Computed values

- Li2Ti3O7 (P21/m): r2SCAN+rVV10 formation energy -3.12 eV/atom